DFT results

Na2LiVO4 (Pmn21) by DFT (r2SCAN) -> average Bader volume of Na 8.9 Å^3, average Bader volume of Li 3.3 Å^3, average Bader volume of V 7.6 Å^3, average Bader volume of O 19.1 Å^3
Y6C3Cl5 (C2/m) by DFT (r2SCAN) -> average Bader volume of Y 14.6 Å^3, average Bader volume of C 21.0 Å^3, average Bader volume of Cl 29.2 Å^3
V2Cr4Zn3C3 (C2/c) by DFT (r2SCAN) -> average Bader volume of V 9.7 Å^3, average Bader volume of Cr 10.1 Å^3, average Bader volume of Zn 16.2 Å^3, average Bader volume of C 9.8 Å^3
La3NiSiS7 (P1) by DFT (r2SCAN) -> average Bader volume of La 20.9 Å^3, average Bader volume of Ni 12.9 Å^3, average Bader volume of Si 5.4 Å^3, average Bader volume of S 27.2 Å^3
Sc4Cu3In (R-3m) by DFT (r2SCAN) -> average Bader volume of Sc 12.0 Å^3, average Bader volume of Cu 23.3 Å^3, average Bader volume of In 28.8 Å^3
ScCu6Zn6 (Immm) by DFT (r2SCAN) -> average Bader volume of Sc 11.7 Å^3, average Bader volume of Cu 13.2 Å^3, average Bader volume of Zn 14.1 Å^3
La2SnO5 (Pnma) by DFT (r2SCAN) -> average Bader volume of La 18.9 Å^3, average Bader volume of Sn 10.8 Å^3, average Bader volume of O 15.0 Å^3
C8H6IN3 (Pna21) by r2SCAN+rVV10 -> average Bader volume of C 10.7 Å^3, average Bader volume of H 6.8 Å^3, average Bader volume of N 12.4 Å^3, average Bader volume of I 44.6 Å^3
SmZn2Al2 (I4/mmm) by DFT (r2SCAN) -> average Bader volume of Sm 19.8 Å^3, average Bader volume of Zn 22.7 Å^3, average Bader volume of Al 13.8 Å^3
Na4SnO4 (P-1) by DFT (r2SCAN) -> average Bader volume of Na 9.1 Å^3, average Bader volume of Sn 14.7 Å^3, average Bader volume of O 20.4 Å^3
UOBr (R-3m) by r2SCAN+rVV10 -> average Bader volume of U 20.1 Å^3, average Bader volume of O 12.8 Å^3, average Bader volume of Br 34.2 Å^3
K2MnCr2Se6 (C2/m) by r2SCAN+rVV10 -> average Bader volume of K 21.7 Å^3, average Bader volume of Mn 10.4 Å^3, average Bader volume of Cr 10.7 Å^3, average Bader volume of Se 31.6 Å^3
Ni2PtGe (I4/mcm) by DFT (r2SCAN) -> average Bader volume of Ni 10.6 Å^3, average Bader volume of Pt 17.3 Å^3, average Bader volume of Ge 11.8 Å^3
La2RhAl (Amm2) by DFT (r2SCAN) -> average Bader volume of La 25.9 Å^3, average Bader volume of Rh 30.4 Å^3, average Bader volume of Al 22.5 Å^3
FeGaCl6 (Cm) by r2SCAN+U+rVV10 -> average Bader volume of Fe 11.2 Å^3, average Bader volume of Ga 10.9 Å^3, average Bader volume of Cl 32.9 Å^3
Y4ScAg (P4/mmm) by DFT (r2SCAN) -> average Bader volume of Y 25.7 Å^3, average Bader volume of Sc 34.2 Å^3, average Bader volume of Ag 32.9 Å^3
brownmillerite Ca2MnGaO5 (Ima2) by r2SCAN+U -> average Bader volume of Ca 11.6 Å^3, average Bader volume of Mn 7.6 Å^3, average Bader volume of Ga 9.2 Å^3, average Bader volume of O 14.0 Å^3
anti-ReO3 copper nitride by DFT (r2SCAN) -> average Bader volume of Cu 15.1 Å^3, average Bader volume of N 9.1 Å^3
Ge3TeSe2 (P3m1) by r2SCAN+rVV10 -> average Bader volume of Ge 19.5 Å^3, average Bader volume of Te 31.9 Å^3, average Bader volume of Se 27.4 Å^3
NiNb2O6 (nickel niobate) (C2/m) by r2SCAN+U -> average Bader volume of Ni 8.8 Å^3, average Bader volume of Nb 9.0 Å^3, average Bader volume of O 12.5 Å^3
NbNiIr2 (P4/mmm) by DFT (r2SCAN) -> average Bader volume of Nb 11.3 Å^3, average Bader volume of Ni 10.8 Å^3, average Bader volume of Ir 17.1 Å^3
Ba2UCu2As4 (C2/m) by r2SCAN+rVV10 -> average Bader volume of Ba 27.5 Å^3, average Bader volume of U 20.7 Å^3, average Bader volume of Cu 14.5 Å^3, average Bader volume of As 29.5 Å^3
Rb2CaHgF6 (Fm-3m) by DFT (r2SCAN) -> average Bader volume of Rb 26.8 Å^3, average Bader volume of Ca 11.2 Å^3, average Bader volume of Hg 17.5 Å^3, average Bader volume of F 16.6 Å^3
Y8CuAs3Te4 (R-3m) by r2SCAN+rVV10 -> average Bader volume of Y 16.5 Å^3, average Bader volume of Cu 31.7 Å^3, average Bader volume of As 34.0 Å^3, average Bader volume of Te 39.9 Å^3